Compound	Symmetry	Case	Theory	Remark	Electronic density of states at the Fermi energy, N(EF) [states/(eV atom)]
trigonal Pt-Al compound Pt2Al3	P-3m1	freestanding [2-1-10]-oriented nanowire, 0.58 nm in diameter,, wire stoichiometry Al4Pt3, 7 atoms in the 1D unit cell	RPBE on rescaled r²SCAN geometries	functionals differ widely on its moments	0.914
cubic Ru-Al compound RuAl	Pm-3m	nickel atoms randomly occupying ruthenium lattice sites, defect-to-lattice-site ratio 2.8:100, corresponding to 6% of the ruthenium positions	r²SCAN on PBEsol geometries	-	0.73